Relaxed structures from a DFT study of these cases:
- Fe on Ga's site with added H near the interface of Si3N4 on the polar faces of GaN
- Fe on Ga's site near the interface of Si3N4 on the polar faces of GaN

They can include metastable forms and reference structures, such as a clean host or a free molecule. Learned potentials proposed many of the starting structures, and made any amorphous part.

A periodic cell (FeGa74H22N146Si50, charge +3, net moment 1 μB), relaxed in r2SCAN:
293
Lattice="11.4786 0 0 -0.4415 11.4701 0 -0.2932 -0.2245 23.9293" pbc="T T T"
H 7.201 10.289 0.019
N 10.157 1.226 0.44
N 0.026 6.616 0.539
N 9.182 4.392 0.687
N 6.99 1.956 0.806
N 3.837 2.703 0.84
N 0.759 3.554 0.838
N 6.127 4.968 0.765
N 2.167 8.846 0.818
N 10.531 9.624 0.772
N 4.3 11.085 0.781
N 1.683 0.426 0.86
N 3.05 5.76 0.937
N 8.289 7.338 0.92
N 5.26 8.069 0.883
N 7.404 10.393 1.004
Ga 8.736 2.485 1.246
Ga 10.117 7.824 1.319
Ga 9.218 10.965 1.288
Ga 6.525 0.264 1.448
Ga 0.388 1.668 1.355
Ga 5.69 3.16 1.408
Ga 10.943 4.858 1.417
Ga 4.782 6.258 1.409
Ga 1.753 7.037 1.357
Ga 0.833 10.168 1.364
Ga 3.377 0.889 1.452
Ga 2.567 4.034 1.474
Ga 7.844 5.543 1.457
Ga 3.918 9.332 1.477
Ga 6.995 8.607 1.551
N 0.352 1.721 3.345
N 8.795 2.483 3.275
N 10.964 4.808 3.341
N 1.69 7.064 3.335
N 10.095 7.816 3.286
N 9.207 10.926 3.277
N 6.529 0.181 3.408
N 3.468 0.931 3.411
N 5.649 3.242 3.373
N 2.566 3.983 3.412
N 7.869 5.526 3.379
N 4.807 6.301 3.376
N 3.91 9.351 3.401
N 0.81 10.1 3.351
N 6.996 8.598 3.46
Ga 10.505 9.621 3.905
Ga 1.677 0.43 3.966
Ga 10.086 1.213 3.985
Ga 7.012 1.98 3.955
Ga 3.901 2.715 4.029
Ga 0.796 3.489 3.996
Ga 9.205 4.244 3.976
Ga 6.097 5.01 4.012
Ga 3.022 5.786 3.976
Ga -0.06 6.579 3.99
Ga 8.339 7.312 3.994
Ga 5.224 8.071 4.046
Ga 2.129 8.837 3.978
Ga 7.452 10.413 3.996
Ga 4.343 11.143 4.051
N 7.011 1.969 5.936
N 9.213 4.247 5.936
N 3.02 5.781 5.944
N -0.065 6.558 5.946
N 8.325 7.318 5.945
N 2.14 8.833 5.938
N 10.492 9.604 5.866
N 1.68 0.405 5.98
N 10.102 1.188 5.976
N 3.897 2.718 5.987
N 0.81 3.482 5.964
N 6.106 5.015 5.957
N 5.216 8.082 5.987
N 7.458 10.397 5.967
N 4.341 11.146 6.006
Ga 7.877 5.526 6.545
Ga 10.087 7.842 6.527
Ga 0.775 10.06 6.455
Ga 6.563 0.194 6.595
Ga 3.442 0.941 6.611
Ga 0.388 1.705 6.614
Ga 8.767 2.464 6.585
Ga 5.676 3.226 6.581
Ga 2.579 4.005 6.597
Ga 10.974 4.766 6.57
Ga 4.781 6.284 6.591
Ga 1.712 7.055 6.573
Ga 6.992 8.607 6.561
Ga 3.89 9.36 6.597
Ga 9.227 10.869 6.587
N 8.79 2.452 8.547
N 5.697 3.237 8.539
N 10.983 4.802 8.532
N 7.888 5.55 8.489
N 4.783 6.286 8.541
N 1.709 7.097 8.524
N 10.082 7.932 8.492
N 6.972 8.62 8.513
N 3.855 9.373 8.546
N 0.581 9.927 8.5
H 0.406 10.938 8.516
N 6.567 0.181 8.567
N 3.479 0.98 8.588
N 0.411 1.716 8.622
N 2.58 4.017 8.566
N 9.281 10.807 8.608
Ga 9.204 4.282 9.13
Ga -0.044 6.597 9.13
Ga 8.283 7.336 9.113
Ga 5.209 8.079 9.14
Ga 10.11 1.196 9.241
Ga 7.009 1.97 9.198
Ga 3.951 2.801 9.229
Ga 6.132 5.022 9.159
Ga 3.015 5.805 9.201
Ga 2.135 8.841 9.239
Ga 7.433 10.368 9.211
Ga 4.338 11.135 9.2
Ga 0.827 3.564 9.255
Fe 10.425 9.514 9.39
Ga 1.851 0.808 9.501
N 9.198 4.349 11.047
N -0.064 6.65 11.041
N 8.34 7.387 11.019
N 6.141 4.995 11.107
N 2.999 5.815 11.143
N 5.236 8.057 11.071
N 4.274 11.105 11.131
N 10.065 1.25 11.161
N 6.995 1.968 11.16
N 3.902 2.764 11.183
N 2.134 8.856 11.173
N 7.431 10.399 11.168
N 0.825 3.538 11.25
N 10.55 9.795 11.279
N 1.728 0.473 11.351
Ga 6.48 0.167 11.733
Ga 8.765 2.582 11.71
Ga 10.952 4.882 11.664
Ga 7.868 5.629 11.721
Ga 4.795 6.26 11.712
Ga 10.079 7.884 11.727
Ga 6.988 8.591 11.71
Ga 5.68 3.231 11.795
Ga 1.673 7.06 11.821
Ga 3.935 9.291 11.769
Ga 3.539 0.986 11.946
Ga 0.317 1.754 11.925
Ga 2.609 4.068 11.941
Ga 9.096 11.035 11.931
Ga 0.954 10.118 12.053
H 0.187 1.517 13.445
H 3.736 1.134 13.506
N 6.115 0.017 13.559
N 8.956 2.964 13.554
N 10.797 5.22 13.585
N 8.093 5.794 13.627
N 5.015 6.11 13.602
N 10.002 7.848 13.612
N 6.984 8.292 13.589
N 1.405 7.14 13.733
N 4.061 8.693 13.741
N 2.963 4.278 13.807
N 9.042 -0.004 13.938
N 5.594 3.143 13.877
H -0.01 4.557 14.012
N 1.568 9.827 13.954
H 6.565 3.398 14.098
Si 9.155 4.588 14.09
H 4.267 9.626 14.134
Si 8.402 7.438 14.151
Si 5.499 7.617 14.201
Si -0.213 6.854 14.267
Si 4.571 4.658 14.369
H 0.453 2.674 14.469
Si 2.392 8.341 14.488
H 9.341 10.975 14.501
Si 5.632 1.344 14.605
Si 6.972 11.178 14.63
Si 8.851 1.731 14.724
N 0.553 3.425 15.153
N 7.28 1.378 15.295
Si 2.177 3.92 15.28
Si 0.896 10.611 15.255
N 1.529 0.817 15.501
N 10.672 10.655 15.675
N 9.206 4.339 15.753
N 4.669 0.473 15.907
N 10.111 1.848 15.913
N 3.368 2.754 15.861
N 5.7 7.653 15.907
N 8.477 7.867 15.852
N 6.596 10.176 15.93
N -0.384 6.8 16.011
N 4.722 4.84 16.095
Si 10.618 3.473 16.184
N 2.811 8.047 16.167
Si -0.094 0.814 16.291
Si 3.028 1.183 16.28
H 9.032 5.121 16.37
N 1.962 5.269 16.401
Si 7.045 8.591 16.447
Si 9.809 7.59 16.901
Si 4.382 7.933 16.905
N 1.291 10.028 16.886
Si 5.278 10.869 16.925
Si 4.554 3.349 16.991
H 6.449 2.08 17.086
Si 3.456 5.402 17.208
Si 0.506 5.76 17.153
Si -0.362 10.2 17.297
N 4.251 9.583 17.527
N 11.081 4.22 17.622
Si 2.515 9.175 17.602
N 5.705 2.365 17.729
H 6.816 6.041 17.844
N 2.598 1.351 17.926
N 10.306 8.919 17.943
N -0.136 0.316 18.007
N 9.405 6.442 18.097
N 4.069 6.705 18.106
N 6.857 0.121 18.175
N 3.502 4.005 18.202
N 7.096 8.768 18.156
H 2.052 0.609 18.337
N 0.611 6.751 18.587
H 8.749 2.141 18.662
Si 7.935 5.984 18.797
Si 2.676 2.727 18.938
Si 7.377 10.364 18.884
N 9.653 2.206 19.123
Si 10.073 3.883 19.062
Si 5.916 1.27 19.159
N 8.369 4.426 19.347
N 2.112 8.852 19.334
Si 10.37 0.686 19.422
Si 10.581 6.508 19.376
N 8.985 10.674 19.505
Si 10.112 9.307 19.64
Si 6.511 8.131 19.718
Si 4.288 6.279 19.829
Si 1.616 7.269 19.932
N 4.983 -0.075 19.956
N 1.307 3.024 19.971
N 3.824 2.294 20.115
N 10.948 4.978 20.085
N 5.439 4.902 20.168
N 7.518 6.87 20.25
N 2.574 5.863 20.278
N 9.897 7.772 20.323
N 4.907 7.92 20.277
N 6.65 9.755 20.322
N 6.405 2.469 20.375
Si 7.127 4.027 20.44
N 2.147 0.314 20.504
Si 1.147 4.65 20.619
N -0.026 9.878 20.608
Si 1.724 10.06 20.586
Si 3.781 0.735 20.794
Si 4.9 3.366 20.757
Si 4.787 9.731 20.807
N 10.994 0.929 21.137
Si 1.134 1.59 21.055
H -0.391 10.682 21.137
N 0.682 7.359 21.545
Si 8.694 7.369 21.492
H 0.168 8.241 21.527
N 3.139 9.865 21.682
Si 7.265 10.096 21.922
N 8.365 0.286 22.145
N 7.365 4.296 22.178
N 0.79 4.826 22.333
N 8.211 8.746 22.335
N 4.512 3.635 22.416
N 9.547 6.018 22.366
N 5.534 10.14 22.41
H 7.561 0.829 22.484
N 4.08 0.932 22.472
Si 9.805 1.254 22.492
N 1.677 2.289 22.543
N 10.127 3.031 22.519
H 5.495 6.116 22.572
Si -0.169 6.224 22.645
Si 8.969 4.385 22.839
Si 5.789 4.715 22.941
Si 3.429 2.396 23.044
Si 0.382 3.342 23.041
Si 4.053 10.82 22.958
H 1.935 8.624 23.724
H 10.163 9.384 23.679
H 7.927 7.264 23.839
H 5.013 7.9 23.792

A periodic cell (FeGa74H22N146Si50, charge +3, net moment 1 μB), relaxed in r2SCAN:
293
Lattice="11.4786 0 0 -0.4415 11.4701 0 -0.2932 -0.2245 23.9293" pbc="T T T"
H 7.188 10.319 0.01
N 10.143 1.236 0.432
N 0.017 6.629 0.541
N 9.174 4.404 0.678
N 1.67 0.435 0.824
N 6.972 1.974 0.776
N 3.825 2.715 0.829
N 0.746 3.563 0.829
N 6.119 4.983 0.755
N 2.152 8.863 0.814
N 10.519 9.636 0.767
N 4.285 11.094 0.772
N 8.281 7.354 0.909
N 5.242 8.086 0.866
N 3.029 5.775 1.024
N 7.391 10.412 0.995
Ga 8.717 2.499 1.232
Ga 0.376 1.667 1.345
Ga 10.102 7.847 1.332
Ga 9.207 10.975 1.289
Ga 6.507 0.285 1.433
Ga 3.355 0.89 1.445
Ga 5.68 3.17 1.405
Ga 10.929 4.869 1.415
Ga 4.825 6.284 1.417
Ga 1.693 7.095 1.392
Ga 0.814 10.193 1.368
Ga 2.534 3.984 1.489
Ga 7.844 5.559 1.451
Ga 6.986 8.623 1.534
Ga 3.9 9.35 1.481
N 8.769 2.514 3.248
N 0.342 1.741 3.321
N 10.951 4.83 3.333
N 1.682 7.082 3.345
N 10.087 7.845 3.298
N 0.792 10.118 3.348
N 9.192 10.941 3.276
N 6.499 0.206 3.382
N 3.444 0.948 3.397
N 5.629 3.263 3.362
N 2.552 4.006 3.405
N 7.852 5.554 3.37
N 4.782 6.312 3.361
N 6.975 8.606 3.438
N 3.885 9.363 3.4
Ga 6.993 1.997 3.947
Ga 10.501 9.651 3.947
Ga 1.655 0.445 3.98
Ga 10.066 1.251 3.952
Ga 3.889 2.722 4.03
Ga 0.773 3.503 3.997
Ga 9.187 4.269 3.97
Ga 6.088 5.022 4.014
Ga 3.007 5.8 4.004
Ga -0.08 6.596 4.007
Ga 8.329 7.339 4.001
Ga 5.207 8.091 4.045
Ga 2.102 8.871 4.017
Ga 7.416 10.43 3.964
Ga 4.318 11.161 4.045
N 10.068 1.256 5.909
N 6.983 1.99 5.92
N 0.795 3.504 5.948
N 9.197 4.287 5.921
N 3.011 5.794 5.949
N 8.329 7.353 5.949
N 10.483 9.661 5.921
N 7.395 10.415 5.909
N 1.653 0.438 5.965
N 3.878 2.731 5.979
N 6.099 5.034 5.954
N -0.074 6.581 5.954
N 5.204 8.088 5.979
N 2.1 8.867 5.971
N 4.306 11.154 5.989
Ga 9.147 10.953 6.491
Ga 6.52 0.214 6.579
Ga 3.411 0.951 6.62
Ga 0.35 1.724 6.608
Ga 8.736 2.508 6.567
Ga 5.652 3.242 6.585
Ga 2.56 4.01 6.601
Ga 10.962 4.782 6.575
Ga 7.87 5.562 6.553
Ga 4.773 6.296 6.6
Ga 1.703 7.073 6.591
Ga 10.092 7.882 6.563
Ga 6.984 8.632 6.552
Ga 3.873 9.367 6.6
Ga 0.76 10.132 6.597
N 9.005 11.088 8.428
N 6.486 0.209 8.546
N 8.725 2.536 8.523
N 5.645 3.239 8.54
N 10.989 4.764 8.532
N 7.885 5.596 8.495
N 4.79 6.28 8.548
N 1.742 7.05 8.536
N 10.172 7.903 8.525
N 6.996 8.635 8.504
N 3.889 9.344 8.545
N 3.39 0.936 8.582
N 0.364 1.706 8.589
N 2.568 3.996 8.562
N 0.775 10.079 8.611
H 9.713 10.416 8.728
Ga 9.192 4.317 9.124
Ga -0.011 6.531 9.137
Ga 8.333 7.381 9.12
Ga 5.239 8.069 9.137
Ga 10.05 1.293 9.184
Ga 6.973 1.983 9.175
Ga 3.884 2.725 9.211
Ga 0.829 3.487 9.239
Ga 6.132 5.015 9.153
Ga 3.031 5.763 9.204
Ga 2.18 8.799 9.244
Ga 7.357 10.413 9.174
Ga 4.283 11.135 9.178
Ga 1.656 0.426 9.313
Fe 10.932 9.241 9.589
N 9.204 4.333 11.048
N 8.366 7.373 11.032
N 10.066 1.236 11.119
N 6.998 1.95 11.146
N 6.152 4.974 11.109
N -0.042 6.603 11.062
N 5.264 8.03 11.074
N 7.445 10.384 11.138
N 4.284 11.076 11.114
N 3.904 2.732 11.175
N 0.836 3.501 11.245
N 3.019 5.771 11.164
N 2.172 8.808 11.201
N 1.714 0.402 11.283
N 10.618 9.74 11.386
Ga 6.485 0.147 11.708
Ga 8.773 2.558 11.696
Ga 10.965 4.835 11.664
Ga 7.88 5.612 11.715
Ga 4.814 6.238 11.705
Ga 7.013 8.581 11.703
Ga 5.678 3.204 11.76
Ga 1.693 7.026 11.83
Ga 10.099 7.83 11.771
Ga 3.962 9.267 11.763
Ga 3.497 0.939 11.871
Ga 0.347 1.69 11.866
Ga 2.617 4.013 11.9
Ga 9.134 11.003 11.859
Ga 1.001 10.092 12.092
H 3.725 1.089 13.445
H 0.194 1.513 13.403
N 6.133 -0.018 13.541
N 8.95 2.942 13.547
N 10.793 5.191 13.59
N 8.084 5.77 13.633
N 5.01 6.089 13.61
N 10.012 7.807 13.645
N 6.995 8.272 13.591
N 3.001 4.22 13.842
N 1.428 7.084 13.757
N 4.076 8.663 13.751
N 9.057 -0.028 13.917
N 5.605 3.114 13.887
H -0.024 4.52 14.01
N 1.59 9.781 13.984
H 6.589 3.356 14.074
Si 9.149 4.562 14.089
H 4.276 9.599 14.137
Si 8.406 7.41 14.163
Si 5.51 7.605 14.204
Si -0.204 6.815 14.285
Si 4.632 4.632 14.387
H 0.466 2.668 14.464
Si 2.41 8.305 14.503
H 9.359 10.948 14.465
Si 5.668 1.309 14.578
Si 6.995 11.141 14.61
Si 8.867 1.696 14.702
N 0.55 3.415 15.159
N 7.297 1.345 15.281
Si 2.143 3.949 15.32
Si 0.911 10.581 15.266
N 1.545 0.795 15.49
N 10.688 10.636 15.679
N 9.2 4.32 15.756
N 4.68 0.489 15.888
N 10.12 1.831 15.902
N 3.332 2.786 15.887
N 5.709 7.634 15.911
N 8.481 7.849 15.862
N 6.603 10.159 15.924
N -0.377 6.782 16.025
N 4.751 4.829 16.105
Si 10.609 3.459 16.191
N 2.823 8.024 16.184
Si -0.089 0.795 16.28
Si 3.044 1.164 16.25
H 9.03 5.109 16.367
N 1.967 5.281 16.418
Si 7.053 8.576 16.453
Si 9.815 7.58 16.911
Si 4.398 7.932 16.911
N 1.305 10.021 16.9
Si 5.297 10.867 16.92
Si 4.591 3.356 17.01
H 6.462 2.062 17.076
Si 3.47 5.41 17.215
Si 0.499 5.757 17.177
Si -0.35 10.189 17.305
N 4.26 9.587 17.517
N 11.087 4.208 17.624
Si 2.526 9.165 17.614
N 5.724 2.353 17.724
H 6.827 6.032 17.84
N 2.613 1.358 17.901
N 10.315 8.909 17.946
N -0.118 0.315 18.003
N 9.413 6.427 18.1
N 4.093 6.7 18.113
N 6.87 0.116 18.171
H 1.964 0.658 18.243
N 3.51 3.994 18.187
N 7.095 8.758 18.16
N 0.614 6.746 18.605
H 8.754 2.138 18.652
Si 7.939 5.983 18.802
Si 2.68 2.721 18.939
Si 7.386 10.353 18.884
N 9.658 2.2 19.113
Si 10.076 3.88 19.068
Si 5.932 1.259 19.166
N 8.372 4.419 19.347
N 2.125 8.846 19.339
Si 10.373 0.679 19.417
Si 10.576 6.509 19.391
N 8.993 10.667 19.498
Si 6.515 8.121 19.729
Si 10.121 9.292 19.651
Si 4.297 6.282 19.841
Si 1.62 7.268 19.95
N 4.991 -0.075 19.951
N 1.313 3.026 19.961
N 3.833 2.292 20.104
N 10.949 4.972 20.094
N 5.435 4.894 20.166
N 2.583 5.856 20.275
N 7.507 6.853 20.254
N 9.909 7.769 20.331
N 4.906 7.922 20.285
N 6.651 9.751 20.321
N 6.41 2.466 20.377
Si 7.128 4.028 20.438
N 2.151 0.322 20.485
Si 1.149 4.653 20.617
N -0.015 9.884 20.601
Si 1.726 10.066 20.577
Si 3.784 0.732 20.786
Si 4.905 3.361 20.758
Si 4.791 9.732 20.807
Si 1.135 1.59 21.047
N 10.995 0.934 21.131
H -0.377 10.693 21.123
Si 8.698 7.373 21.476
H 0.185 8.238 21.53
N 0.719 7.367 21.571
N 3.141 9.879 21.674
Si 7.268 10.094 21.92
N 8.364 0.288 22.133
N 7.364 4.3 22.176
N 0.808 4.837 22.343
N 8.209 8.744 22.331
N 4.502 3.645 22.413
N 9.552 6.022 22.363
N 5.534 10.145 22.409
H 7.559 0.832 22.466
N 4.082 0.94 22.463
Si 9.802 1.257 22.486
N 1.673 2.297 22.532
N 10.127 3.038 22.512
H 5.487 6.121 22.561
Si -0.164 6.238 22.639
Si 8.971 4.396 22.832
Si 5.791 4.721 22.928
Si 3.422 2.397 23.033
Si 0.375 3.346 23.031
Si 4.05 10.826 22.951
H 1.909 8.636 23.72
H 10.149 9.392 23.675
H 7.937 7.286 23.827
H 4.995 7.925 23.776

A periodic cell (FeGa74H22N146Si50, charge +3, net moment 1 μB), relaxed in r2SCAN:
293
Lattice="11.4786 0 0 -0.4415 11.4701 0 -0.2932 -0.2245 23.9293" pbc="T T T"
H 7.223 10.309 0.013
N 10.162 1.227 0.436
N 0.032 6.63 0.535
N 9.177 4.401 0.677
N 6.984 1.964 0.789
N 3.837 2.717 0.837
N 0.754 3.575 0.831
N 6.122 4.982 0.755
N 3.058 5.773 0.848
N 2.171 8.859 0.8
N 10.53 9.636 0.754
N 4.297 11.093 0.779
N 8.291 7.353 0.911
N 5.254 8.08 0.879
N 1.677 0.459 1.013
N 7.411 10.403 1
Ga 8.722 2.506 1.243
Ga 1.785 7.021 1.345
Ga 10.118 7.828 1.321
Ga 9.219 10.97 1.302
Ga 6.538 0.274 1.448
Ga 0.318 1.758 1.386
Ga 5.699 3.183 1.405
Ga 10.937 4.887 1.405
Ga 7.836 5.557 1.443
Ga 4.749 6.263 1.405
Ga 0.819 10.1 1.376
Ga 3.465 0.932 1.486
Ga 2.58 4.093 1.461
Ga 6.987 8.614 1.541
Ga 3.92 9.335 1.488
N 0.356 1.732 3.334
N 8.794 2.494 3.262
N 10.962 4.817 3.321
N 1.696 7.094 3.329
N 10.1 7.836 3.287
N 0.812 10.133 3.329
N 9.216 10.932 3.284
N 6.529 0.192 3.401
N 3.466 0.942 3.411
N 5.648 3.251 3.364
N 2.568 4.001 3.4
N 7.865 5.533 3.36
N 4.81 6.315 3.375
N 6.989 8.613 3.445
N 3.901 9.364 3.407
Ga 10.515 9.633 3.944
Ga 1.678 0.448 4.005
Ga 10.078 1.227 3.987
Ga 7.008 1.991 3.958
Ga 3.899 2.743 4.031
Ga 0.804 3.516 3.993
Ga 9.204 4.261 3.968
Ga 6.094 5.024 4.009
Ga 3.023 5.808 3.975
Ga -0.047 6.585 3.974
Ga 8.327 7.32 3.974
Ga 2.122 8.856 4.011
Ga 7.452 10.418 3.997
Ga 5.223 8.077 4.051
Ga 4.35 11.145 4.062
N 7.006 1.974 5.93
N 0.813 3.495 5.943
N 9.211 4.259 5.922
N 3.016 5.801 5.941
N -0.052 6.544 5.912
N 8.303 7.315 5.907
N 10.52 9.609 5.913
N 1.681 0.44 5.966
N 10.1 1.209 5.952
N 3.894 2.731 5.978
N 6.097 5.017 5.951
N 5.213 8.094 5.99
N 2.11 8.876 5.967
N 7.464 10.403 5.959
N 4.344 11.151 6.005
Ga 7.866 5.528 6.541
Ga 10.079 7.802 6.472
Ga 6.569 0.196 6.598
Ga 3.447 0.955 6.619
Ga 0.382 1.73 6.62
Ga 8.761 2.48 6.573
Ga 5.67 3.231 6.586
Ga 2.576 4.021 6.595
Ga 10.977 4.766 6.57
Ga 4.778 6.292 6.592
Ga 1.703 7.075 6.577
Ga 6.998 8.612 6.559
Ga 3.88 9.365 6.61
Ga 0.778 10.136 6.603
Ga 9.232 10.891 6.58
N 10.034 7.633 8.391
N 8.759 2.485 8.53
N 5.666 3.216 8.541
N 10.994 4.75 8.528
N 7.849 5.522 8.482
N 4.784 6.288 8.545
N 1.706 7.09 8.529
N 6.994 8.623 8.511
N 6.583 0.169 8.567
N 3.461 0.96 8.579
N 0.409 1.745 8.595
N 2.586 4.022 8.559
N 3.852 9.358 8.555
N 0.746 10.173 8.604
N 9.296 10.903 8.563
H 10.258 8.578 8.707
Ga 9.199 4.295 9.118
Ga -0.038 6.533 9.125
Ga 8.271 7.294 9.105
Ga 5.219 8.082 9.135
Ga 10.105 1.288 9.209
Ga 6.997 1.968 9.188
Ga 3.905 2.753 9.214
Ga 0.846 3.521 9.242
Ga 6.112 4.998 9.152
Ga 3.016 5.803 9.197
Ga 7.475 10.367 9.21
Ga 4.333 11.13 9.181
Ga 1.736 0.499 9.308
Ga 2.103 8.844 9.251
Fe 10.677 10.245 9.619
N 9.2 4.353 11.041
N -0.06 6.654 11.04
N 8.357 7.393 11.014
N 6.147 4.993 11.109
N 5.251 8.051 11.072
N 4.291 11.095 11.115
N 10.066 1.262 11.152
N 6.999 1.964 11.156
N 3.908 2.764 11.178
N 0.833 3.541 11.247
N 3.005 5.807 11.158
N 2.141 8.847 11.197
N 7.46 10.4 11.169
N 1.741 0.447 11.294
N 10.581 9.811 11.454
Ga 6.49 0.157 11.711
Ga 8.771 2.587 11.702
Ga 10.956 4.883 11.652
Ga 7.88 5.636 11.711
Ga 4.805 6.257 11.702
Ga 10.098 7.92 11.717
Ga 7.006 8.591 11.702
Ga 5.684 3.227 11.769
Ga 1.67 7.059 11.818
Ga 3.943 9.284 11.755
Ga 3.52 0.973 11.874
Ga 0.357 1.729 11.873
Ga 2.614 4.048 11.898
Ga 9.102 11.06 11.979
Ga 0.989 10.136 12.103
H 0.21 1.534 13.408
N 6.133 -0.01 13.543
H 3.795 1.129 13.454
N 8.936 2.958 13.555
N 10.783 5.207 13.58
N 8.07 5.782 13.629
N 4.998 6.103 13.608
N 9.998 7.818 13.616
N 6.983 8.283 13.587
N 1.413 7.105 13.746
N 4.062 8.676 13.744
N 2.996 4.236 13.84
N 5.601 3.132 13.886
N 9.048 -0.006 13.955
H -0.03 4.538 13.995
N 1.585 9.803 13.987
H 6.583 3.37 14.086
Si 9.14 4.58 14.086
Si 8.402 7.424 14.149
H 4.263 9.612 14.131
Si 5.499 7.619 14.2
Si -0.224 6.837 14.267
Si 4.627 4.646 14.388
H 0.456 2.682 14.453
Si 2.398 8.317 14.498
H 9.351 10.973 14.514
Si 5.635 1.318 14.566
Si 6.978 11.162 14.628
Si 8.842 1.726 14.723
N 0.542 3.428 15.15
N 7.27 1.364 15.289
Si 2.136 3.957 15.315
Si 0.899 10.593 15.27
N 1.53 0.807 15.494
N 10.675 10.649 15.679
N 9.195 4.336 15.753
N 4.662 0.489 15.886
N 10.107 1.846 15.91
N 3.322 2.79 15.882
N 5.697 7.644 15.907
N 8.472 7.861 15.853
N 6.59 10.167 15.93
N -0.387 6.793 16.013
N 4.743 4.834 16.108
Si 10.604 3.473 16.183
N 2.812 8.033 16.18
Si -0.101 0.807 16.285
Si 3.031 1.171 16.254
H 9.025 5.121 16.368
N 1.961 5.289 16.413
Si 7.043 8.581 16.449
Si 9.803 7.586 16.902
Si 4.386 7.936 16.91
N 1.29 10.027 16.901
Si 5.28 10.871 16.922
Si 4.58 3.358 17.008
H 6.445 2.059 17.075
Si 3.461 5.411 17.217
Si 0.491 5.769 17.166
Si -0.365 10.196 17.305
N 4.246 9.59 17.519
N 11.084 4.214 17.617
Si 2.512 9.168 17.611
N 5.708 2.351 17.724
H 6.814 6.039 17.838
N 2.602 1.359 17.905
N 10.3 8.915 17.942
N -0.13 0.32 18.005
N 9.402 6.431 18.09
N 4.082 6.704 18.112
N 6.856 0.117 18.174
H 1.961 0.653 18.249
N 3.497 3.993 18.187
N 7.085 8.759 18.158
N 0.604 6.755 18.594
H 8.736 2.141 18.671
Si 7.93 5.986 18.796
Si 2.677 2.717 18.944
Si 7.374 10.353 18.883
N 9.649 2.203 19.116
Si 10.064 3.884 19.057
Si 5.919 1.261 19.168
N 8.361 4.421 19.337
N 2.119 8.843 19.337
Si 10.359 0.681 19.414
Si 10.567 6.508 19.38
N 8.982 10.669 19.498
Si 10.111 9.29 19.648
Si 6.508 8.118 19.727
Si 4.285 6.278 19.841
Si 1.61 7.263 19.944
N 4.985 -0.08 19.959
N 1.316 3.017 19.982
N 3.834 2.282 20.104
N 10.938 4.971 20.078
N 5.426 4.891 20.159
N 2.57 5.849 20.262
N 7.501 6.852 20.253
N 9.901 7.766 20.324
N 4.899 7.92 20.284
N 6.646 9.748 20.323
N 6.41 2.465 20.374
Si 7.122 4.031 20.436
N 2.144 0.314 20.49
Si 1.133 4.65 20.613
N -0.023 9.88 20.598
Si 1.721 10.056 20.576
Si 3.777 0.725 20.791
Si 4.904 3.356 20.756
Si 4.787 9.725 20.809
N 10.986 0.925 21.131
Si 1.125 1.578 21.05
H -0.386 10.695 21.109
Si 8.697 7.366 21.475
H 0.168 8.22 21.523
N 0.712 7.357 21.562
N 3.136 9.875 21.68
Si 7.267 10.088 21.919
N 8.361 0.284 22.146
N 7.355 4.303 22.173
N 0.786 4.812 22.323
N 8.215 8.743 22.329
N 4.506 3.632 22.408
N 9.551 6.017 22.361
N 5.535 10.139 22.412
H 7.555 0.826 22.481
N 4.064 0.93 22.474
Si 9.794 1.259 22.479
N 10.113 3.028 22.514
N 1.649 2.24 22.571
H 5.477 6.12 22.555
Si -0.159 6.224 22.64
Si 8.961 4.394 22.83
Si 5.777 4.726 22.935
Si 3.432 2.401 23.044
Si 0.364 3.341 23.035
Si 4.058 10.821 22.953
H 1.944 8.62 23.707
H 10.143 9.382 23.662
H 7.937 7.285 23.829
H 4.995 7.908 23.788
